We ran r2SCAN on chalcopyrite lithium aluminum telluride and found that its formation energy from the elements is -0.86 eV atom⁻¹.
We ran MACE-MPA-0 (machine-learned potential) on cubic PbSn7Rh4 (P-43m, #215) and found that its formation energy from the elements is -0.37 eV atom⁻¹.
When orthorhombic In4TlI5 (Immm, #71) is calculated with r2SCAN, the formation energy from the elements is -0.67 eV atom⁻¹.
We ran r2SCAN on monoclinic ZnMg3Hg2S4Se2 (Pm, #6) and found that its formation energy from the elements is -1.02 eV atom⁻¹.